DFT (r2SCAN) run on In5Ru2Zr4 (P2/m) finished: Zr 4d PDOS at EF (states/eV/Zr atom) = 0.75, Ru 4d PDOS at EF (states/eV/Ru atom) = 0.45, In 5s PDOS at EF (states/eV/In atom) = 0.033, In 5p PDOS at EF (states/eV/In atom) = 0.36
DFT (r2SCAN) run on AgSc2La (P4/mmm) finished: La 5d PDOS at EF (states/eV/La atom) = 0.90, La 4f PDOS at EF (states/eV/La atom) = 0.11, Sc 3d PDOS at EF (states/eV/Sc atom) = 1.07, Ag 4d PDOS at EF (states/eV/Ag atom) = 0.10
DFT (r2SCAN) run on Al2Ga5Zn (P-1) finished: Zn 3d PDOS at EF (states/eV/Zn atom) = 0.012, Ga 4s PDOS at EF (states/eV/Ga atom) = 0.11, Ga 4p PDOS at EF (states/eV/Ga atom) = 0.23, Al 3p PDOS at EF (states/eV/Al atom) = 0.19
DFT (r2SCAN) run on ZnCu2Pd (I-4m2) finished: Pd 4d PDOS at EF (states/eV/Pd atom) = 0.15, Cu 3d PDOS at EF (states/eV/Cu atom) = 0.079, Zn 3d PDOS at EF (states/eV/Zn atom) = 0.007
DFT (r2SCAN) run on SnAlHf4C2 (P-6m2) finished: Hf 5d PDOS at EF (states/eV/Hf atom) = 0.45, Al 3p PDOS at EF (states/eV/Al atom) = 0.16, Sn 5s PDOS at EF (states/eV/Sn atom) = 0.023, Sn 5p PDOS at EF (states/eV/Sn atom) = 0.21, C 2p PDOS at EF (states/eV/C atom) = 0.043
r2SCAN+U run on 6H-FeBaO3 finished: Ba 5d PDOS at EF (states/eV/Ba atom) = 0.022, Fe 3d PDOS at EF (states/eV/Fe atom) = 0.26, O 2p PDOS at EF (states/eV/O atom) = 0.24
DFT (r2SCAN) run on In7AgSr2 (P-4m2) finished: Sr 4d PDOS at EF (states/eV/Sr atom) = 0.25, Ag 4d PDOS at EF (states/eV/Ag atom) = 0.044, In 5s PDOS at EF (states/eV/In atom) = 0.041, In 5p PDOS at EF (states/eV/In atom) = 0.22
DFT (r2SCAN) run on NiCo4 (Immm) finished: Co 3d PDOS at EF (states/eV/Co atom) = 0.75, Ni 3d PDOS at EF (states/eV/Ni atom) = 0.86
DFT (r2SCAN) run on Zn3Fe13 (Amm2) finished: Fe 3d PDOS at EF (states/eV/Fe atom) = 0.59, Zn 3d PDOS at EF (states/eV/Zn atom) = 0.022
r2SCAN+U run on Sr3Mn2RuO9 (P-3m1) finished: Sr 4d PDOS at EF (states/eV/Sr atom) = 0.001, Mn 3d PDOS at EF (states/eV/Mn atom) = 0.39, Ru 4d PDOS at EF (states/eV/Ru atom) = 0.062, O 2p PDOS at EF (states/eV/O atom) = 0.050
DFT (r2SCAN) run on Ir6CoTi (P4/mmm) finished: Ti 3d PDOS at EF (states/eV/Ti atom) = 0.43, Co 3d PDOS at EF (states/eV/Co atom) = 1.17, Ir 5d PDOS at EF (states/eV/Ir atom) = 0.67
DFT (r2SCAN) run on GaHfRu2 (P4/mmm) finished: Ru 4d PDOS at EF (states/eV/Ru atom) = 0.56, Hf 5d PDOS at EF (states/eV/Hf atom) = 0.28, Ga 4s PDOS at EF (states/eV/Ga atom) = 0.011, Ga 4p PDOS at EF (states/eV/Ga atom) = 0.20
DFT (r2SCAN) run on Rh6MgSi4 (P-6m2) finished: Rh 4d PDOS at EF (states/eV/Rh atom) = 0.43, Si 3p PDOS at EF (states/eV/Si atom) = 0.14
DFT (r2SCAN) run on RhRuNiV (Pmmm) finished: V 3d PDOS at EF (states/eV/V atom) = 0.42, Ni 3d PDOS at EF (states/eV/Ni atom) = 0.54, Ru 4d PDOS at EF (states/eV/Ru atom) = 0.79, Rh 4d PDOS at EF (states/eV/Rh atom) = 0.63
r2SCAN+rVV10 run on GaRhBa (P4/nmm) finished: Ba 5d PDOS at EF (states/eV/Ba atom) = 0.22, Rh 4d PDOS at EF (states/eV/Rh atom) = 0.11, Ga 4s PDOS at EF (states/eV/Ga atom) = 0.007, Ga 4p PDOS at EF (states/eV/Ga atom) = 0.13
DFT (r2SCAN) run on Rh2MnSr2 (Immm) finished: Sr 4d PDOS at EF (states/eV/Sr atom) = 0.29, Mn 3d PDOS at EF (states/eV/Mn atom) = 0.22, Rh 4d PDOS at EF (states/eV/Rh atom) = 0.39
DFT (r2SCAN) run on RhCo3 (P63/mmc) finished: Co 3d PDOS at EF (states/eV/Co atom) = 0.68, Rh 4d PDOS at EF (states/eV/Rh atom) = 0.42
DFT (r2SCAN) run on ordered Ti3Ga0.75Al0.25 (P4/mmm) finished: Ti 3d PDOS at EF (states/eV/Ti atom) = 0.98, Ga 4s PDOS at EF (states/eV/Ga atom) = 0.013, Ga 4p PDOS at EF (states/eV/Ga atom) = 0.18, Al 3p PDOS at EF (states/eV/Al atom) = 0.16
DFT (r2SCAN) run on AgMg2Ba (Cmcm) finished: Ba 5d PDOS at EF (states/eV/Ba atom) = 0.97, Ag 4d PDOS at EF (states/eV/Ag atom) = 0.027
DFT (r2SCAN) run on Sc3Y2 (I4/mmm) finished: Y 4d PDOS at EF (states/eV/Y atom) = 0.91, Sc 3d PDOS at EF (states/eV/Sc atom) = 0.67
DFT (r2SCAN) run on AlMnAu2 (P4/mmm) finished: Au 5d PDOS at EF (states/eV/Au atom) = 0.071, Mn 3d PDOS at EF (states/eV/Mn atom) = 0.30, Al 3p PDOS at EF (states/eV/Al atom) = 0.29
r2SCAN+rVV10 run on Bi2InMg2 (P4/mbm) finished: In 5s PDOS at EF (states/eV/In atom) = 0.041, In 5p PDOS at EF (states/eV/In atom) = 0.31, Bi 6s PDOS at EF (states/eV/Bi atom) = 0.037, Bi 6p PDOS at EF (states/eV/Bi atom) = 0.43
DFT (r2SCAN) run on SnCuLaCa (F-43m) finished: Ca 3d PDOS at EF (states/eV/Ca atom) = 0.20, La 5d PDOS at EF (states/eV/La atom) = 0.54, La 4f PDOS at EF (states/eV/La atom) = 0.088, Cu 3d PDOS at EF (states/eV/Cu atom) = 0.030, Sn 5s PDOS at EF (states/eV/Sn atom) = 0.017, Sn 5p PDOS at EF (states/eV/Sn atom) = 0.13
DFT (r2SCAN) run on Ba6Pt2N (P21/c) finished: Ba 5d PDOS at EF (states/eV/Ba atom) = 0.73, Pt 5d PDOS at EF (states/eV/Pt atom) = 0.10, N 2p PDOS at EF (states/eV/N atom) = 0.27
DFT (r2SCAN) run on GdScZn4 (P6/mmm) finished: Gd 5d PDOS at EF (states/eV/Gd atom) = 1.19, Gd 4f PDOS at EF (states/eV/Gd atom) = 0.030, Sc 3d PDOS at EF (states/eV/Sc atom) = 0.95, Zn 3d PDOS at EF (states/eV/Zn atom) = 0.011
DFT (r2SCAN) run on ScRhAl (Imma) finished: Sc 3d PDOS at EF (states/eV/Sc atom) = 0.79, Rh 4d PDOS at EF (states/eV/Rh atom) = 0.46, Al 3p PDOS at EF (states/eV/Al atom) = 0.41
DFT (r2SCAN) run on Cu2Ir3Sr (P6/mmm) finished: Sr 4d PDOS at EF (states/eV/Sr atom) = 0.10, Ir 5d PDOS at EF (states/eV/Ir atom) = 1.04, Cu 3d PDOS at EF (states/eV/Cu atom) = 0.21
DFT (r2SCAN) run on TiPd5Au6 (Cmmm) finished: Ti 3d PDOS at EF (states/eV/Ti atom) = 1.18, Pd 4d PDOS at EF (states/eV/Pd atom) = 0.41, Au 5d PDOS at EF (states/eV/Au atom) = 0.12
DFT (r2SCAN) run on Sc5Ru4Hg (P4/mmm) finished: Sc 3d PDOS at EF (states/eV/Sc atom) = 0.48, Ru 4d PDOS at EF (states/eV/Ru atom) = 0.40, Hg 5d PDOS at EF (states/eV/Hg atom) = 0.028
DFT (r2SCAN) run on LaSbO (C2/m) finished: La 5d PDOS at EF (states/eV/La atom) = 0.009, La 4f PDOS at EF (states/eV/La atom) = 0.004, Sb 5s PDOS at EF (states/eV/Sb atom) = 0.004, Sb 5p PDOS at EF (states/eV/Sb atom) = 0.029, O 2p PDOS at EF (states/eV/O atom) = 0.001
DFT (r2SCAN) run on PtRhSrSi2 (I-4m2) finished: Sr 4d PDOS at EF (states/eV/Sr atom) = 0.41, Rh 4d PDOS at EF (states/eV/Rh atom) = 0.95, Pt 5d PDOS at EF (states/eV/Pt atom) = 0.48, Si 3p PDOS at EF (states/eV/Si atom) = 0.41
DFT (r2SCAN) run on V4AuInC2 (P-6m2) finished: V 3d PDOS at EF (states/eV/V atom) = 0.97, Au 5d PDOS at EF (states/eV/Au atom) = 0.20, In 5s PDOS at EF (states/eV/In atom) = 0.007, In 5p PDOS at EF (states/eV/In atom) = 0.095, C 2p PDOS at EF (states/eV/C atom) = 0.041